Simulation summary

Calculations on one Xe atom on free-standing monolayer h-BN with a four-atom hole (one N and its three neighbours) whose 6 rim atoms are replaced by O (at the top of the permeation barrier) with r2SCAN+rVV10 (remark: within the noise) yield an imaginary wavenumber of the unstable mode along the path with the membrane kept stationary of 65 1/cm.

With r2SCAN+rVV10, we obtain for one Ne atom on free-standing monolayer h-BN with a four-atom hole (one N and its three neighbours) whose 6 rim atoms each carry one H (at the top of the permeation barrier) (remark: within the noise) an imaginary wavenumber of the unstable mode along the path with the membrane kept stationary of 78 1/cm.

With r2SCAN+rVV10, we obtain for one H2S molecule on free-standing monolayer h-BN with a six-atom hole (one ring) whose 6 rim atoms each carry one H (at the transition state for passing through) (remark: within the noise) an imaginary wavenumber of the unstable mode along the path with the membrane kept stationary of 33 1/cm.

Calculations on a single Ne atom on a pristine freestanding 1H-WSe2 monolayer (at the top of the permeation barrier) with r2SCAN+rVV10 (remark: within the noise) yield an imaginary wavenumber of the unstable mode along the path with the membrane kept stationary of 40 1/cm.